First-principles data

Q: What does r2SCAN give for interstitial O at the Σ5 (310)[001] symmetric tilt grain boundary in rock-salt TiN (0.57 nm² per solute atom) (remark: not checked against measurements)?
A: The segregation energy from an interstitial site in bulk TiN (negative if bound) (most stable site) is -4.82 eV.